DFT (r2SCAN) gives the titanium tantalum aluminum carbide Ti3TaAl2C2 (space group P3m1) a reflectivity at 450 nm of 46 %, a reflectivity at 550 nm of 41 %, a reflectivity at 633 nm of 44 % and a reflectivity at 650 nm of 45 %.